Calculated properties

W (tungsten) in Pm3̄n, cubic, Cl interstitial defect (Clᵢ), at 1 bar Cl₂, assuming no compound formation by r2SCAN (remark: not checked against measurements) => base-10 logarithm of the solid solubility of chlorine at 100 °C in atoms per matrix atom -91.5, base-10 logarithm of the solid solubility of chlorine at 400 °C in atoms per matrix atom -53.0, base-10 logarithm of the solid solubility of chlorine at 800 °C in atoms per matrix atom -35.2
polar orthorhombic (space group No. 29) HfO₂ with Sr on 3.12% of cation sites, compensating V_O on 1.56% and uncompensated V_O on 1.56% of O sites, no applied stress, one SQS realization with cell contents Hf₃₁SrO₆₂ by r²SCAN+rVV10 => mean qB(Sr) 1.59 e, mean qB(Hf) 2.68 e, mean qB(O) -1.37 e
adsorbate-free Si(001)-(2×1) strained biaxially by −3.0% in the surface plane, neutral Al atom on Si's site, in-plane supercell area 2.22 nm² by r²SCAN+rVV10 (remark: includes a rearrangement of the surface) => average bond length between Al in the second atomic layer and its host neighbors 2.46 Å, mean aluminum–host bond length in the third atomic layer under a dimer row 2.62 Å, ⟨d(Al–host)⟩, layer 4, under a dimer row 2.44 Å
c-boron nitride, antisite B on the N sublattice (B_N), charge -1, spin 1/2, about C3v symmetry, nucleus: B with 3 N at 1.57 to 1.59 Å and 1 B at 1.60 Å, 1.6 Å from the atom with the most spin, mean of 3 alike by r²SCAN on HSE06 geometries (remark: in a test radical the isotropic part was over 25% off the all-electron value) => ¹¹B Fermi contact term A_iso 3.86 MHz, ¹¹B anisotropic hyperfine constant b (A∥ = a + 2b) 3.96 MHz